Computed values

Mg2InF (P63/mmc), no spin; r²SCAN; volume 18.1 Å³ per atom
lithium aluminum disulfide (LiAlS2) (Pna21); HSE06; volume 19.9 Å³ per atom
AgGa7O28Si8 (P1); r²SCAN; volume 11.1 Å³ per atom
Sc3MgAl (Cmcm); r2SCAN+rVV10; volume 21.7 Å³ per atom